When Mg3Sn2Se2Te3 (space group C2/m) is calculated with DFT-PBEsol (remark: without LO-TO splitting), the top zone-centre optical mode is 255 cm-1.

We ran hybrid DFT (HSE06) on Ca4TiN4 (space group P-1) (-2% uniaxial strain along [001]) and found that its computed E_gap is 2.5 eV.

We ran rVV10 on Br (space group #64) (remark: doubtful) and found that its electron effective mass m* is 1.54 m_e.

We ran DFT (r2SCAN) on ScIr2Al (space group #225) (same cell size and shape as ScIr2Cd) and found that its Poisson's ratio νH in the Hill approximation is 0.235, its vL (polycrystal) is 4.554 km s⁻¹, its S-wave velocity of the polycrystalline material is 2.679 km s⁻¹ and its ΘD (elastic) is 346.3 K.

When Ca2LaAuSe4 (space group #65) is calculated with hybrid DFT (HSE06) (remark: doubtful), the direction-averaged hole mass mh (harmonic mean) is 0.330 m_e.

When a free-standing 2D crystal of WSnSeS3 (same cell size and shape as WReSeS3) is calculated with DFT (r2SCAN), the mean NN distance is 2.490 Å, the vertical distance between the top and bottom atoms is 4.320 Å and the mean bond length between the Sn site and its 6 nearest neighbours is 2.633 Å.

When UPtP2 (space group #129) is calculated with PET-OMat-S (machine-learned potential), the lowest Γ-point phonon frequency excluding acoustic modes (imaginary reported as negative) is 37.13 cm-1.

We ran mBEEF on ZnSnAs2 (space group Pmm2) (remark: doubtful: it includes the strain energy of another functional's geometry) and found that its E − E(I-42d ordering) is 3.821 meV per atom.

When PbSi4C3Ge2 (space group #44) is calculated with GFN1-xTB (tight binding), the volume is 17 Å³ per atom.

When C20H17N3O3 (space group #1) (under 2 GPa) is calculated with HSE06+D3 (remark: doubtful), the electron effective mass m* is 4.05 m_e.

We ran hybrid DFT (HSE06) on Cd2Al2SiGeO8F2 (space group C2) (-1.6% uniaxial strain along [010]) and found that its computed Eg (direct) is 4.487 eV, its strain energy is 2.194 meV per atom and its σ (uniaxial, tension positive) is -4.003 GPa.

We ran rev-vdW-DF2 on Cu3Ta13 (space group #38) and found that its electronic density of states near the Fermi level (within about 0.4 eV) is 0.905 states/eV per atom.